Computed values

crystal & system & functional & remark & result \\
\hline
amorphous In-Ga oxide (In:Ga = 3:1) & O atom (bonded to 4 In; 3.38 Å from the defect) at interstitial H (charge +1; as a hydroxyl; nearest metals In at 2.4 Å, In at 2.4 Å, In at 2.8 Å, In at 2.9 Å and In at 2.9 Å) & r²SCAN & not checked against measurements; a learned potential made the glass; without the cell's charged background, about 0.2 eV higher per unit of positive charge; with the core hole its sign may differ & initial-state oxygen 1s core-electron binding energy minus its mean value in the film without defects -0.09 eV; ΔE_B(O 1s, initial state) with respect to the same site in the defect-free cell 0.17 eV \\
amorphous oxide with a metal composition of In:Ga:Zn = 10:1:1 & O atom (neighbours Zn at 2.06 Å (which has 5 O), In at 2.10 Å (5 O), In at 2.17 Å (6 O), In at 2.19 Å (6 O)), quenched structure 5, no defects & r²SCAN & not checked against measurements; a learned potential made the glass & initial-state oxygen 1s core-electron binding energy minus its mean value in the film without defects -0.07 eV \\
amorphous oxide with a metal composition of In:Ga:Zn = 5:1:6 & O atom (bonded to 1 Ga and 3 Zn; 2.90 Å from the defect) at an O vacancy holding one H (charge +1; as H on metal; the missing O was bonded to 2 In and 1 Ga; nearest metals Ga at 1.8 Å, In at 2.5 Å, In at 2.5 Å, Zn at 3.2 Å and In at 3.6 Å) & r²SCAN & not checked against measurements; a learned potential made the glass; without the cell's charged background, about 0.2 eV higher per unit of positive charge; with the core hole its sign may differ & initial-state oxygen 1s core-electron binding energy minus its mean value in the film without defects 0.64 eV; ΔE_B(O 1s, initial state) with respect to the same site in the defect-free cell 0.00 eV \\
amorphous Ga-Zn mixed oxide with a molar Ga-to-Zn ratio of 5:1 & O atom (bonded to 2 Ga and 1 Zn; 2.96 Å from the defect) at an O vacancy holding two H (charge +2; as one H on metal and a hydroxyl; the missing O was bonded to 3 Ga; nearest metals Ga at 1.6 Å, Ga at 2.6 Å, Ga at 3.0 Å, Ga at 3.3 Å and Ga at 3.3 Å) & r²SCAN & not checked against measurements; a learned potential made the glass; without the cell's charged background, about 0.2 eV higher per unit of positive charge; with the core hole its sign may differ & initial-state oxygen 1s core-electron binding energy minus its mean value in the film without defects 0.21 eV; ΔE_B(O 1s, initial state) with respect to the same site in the defect-free cell -0.06 eV \\
amorphous oxide with a metal composition of In:Ga:Zn = 1:1:2 & O atom (bonded to 2 In and 2 Zn; 2.94 Å from the defect) at an O vacancy holding two H (charge 0; as two H on metals; the missing O was bonded to 2 In and 2 Zn; nearest metals Zn at 1.8 Å, In at 2.2 Å, In at 2.4 Å, Zn at 2.6 Å and Ga at 3.3 Å) & r²SCAN & not checked against measurements; a learned potential made the glass; with the core hole its sign may differ & initial-state oxygen 1s core-electron binding energy minus its mean value in the film without defects -0.01 eV; ΔE_B(O 1s, initial state) with respect to the same site in the defect-free cell -0.06 eV \\
amorphous In-Zn mixed oxide with a molar In-to-Zn ratio of 5:1 & O atom (bonded to 3 In and 1 Zn; to 2 In and 1 Zn without the defect; 3.33 Å from the defect) at interstitial H (charge -1; as a hydroxyl; nearest metals In at 2.4 Å, Zn at 2.5 Å, In at 2.7 Å, In at 2.9 Å and In at 2.9 Å) & r²SCAN & not checked against measurements; a learned potential made the glass; it may ionize in a larger cell; metals trap two of the electrons, and in HSE06 such forms are almost never as stable as charge +1; without the cell's charged background, about 0.2 eV higher per unit of positive charge; with the core hole its sign may differ & initial-state oxygen 1s core-electron binding energy minus its mean value in the film without defects -0.35 eV; ΔE_B(O 1s, initial state) with respect to the same site in the defect-free cell -0.22 eV \\
amorphous In-Zn oxide (In:Zn = 1:2) & O atom (bonded to 4 Zn; 3.10 Å from the defect) at interstitial H (charge +1; as a hydroxyl; nearest metals Zn at 2.4 Å, Zn at 2.5 Å, Zn at 2.6 Å, Zn at 2.7 Å and In at 2.7 Å) & r²SCAN & not checked against measurements; a learned potential made the glass; without the cell's charged background, about 0.2 eV higher per unit of positive charge; with the core hole its sign may differ & initial-state oxygen 1s core-electron binding energy minus its mean value in the film without defects 0.20 eV; ΔE_B(O 1s, initial state) with respect to the same site in the defect-free cell 0.13 eV \\
amorphous In-Ga-Zn oxide (In:Ga:Zn = 1:4:1) & O atom (bonded to 1 In and 2 Ga; 3.26 Å from the defect) at interstitial H (charge -1; as a hydroxyl; nearest metals Ga at 2.4 Å, Zn at 2.4 Å, Ga at 2.5 Å, Ga at 2.5 Å and In at 2.8 Å) & r²SCAN & not checked against measurements; a learned potential made the glass; metals trap two of the electrons, and in HSE06 such forms are almost never as stable as charge +1; without the cell's charged background, about 0.2 eV higher per unit of positive charge; with the core hole its sign may differ & initial-state oxygen 1s core-electron binding energy minus its mean value in the film without defects -0.32 eV; ΔE_B(O 1s, initial state) with respect to the same site in the defect-free cell -0.23 eV \\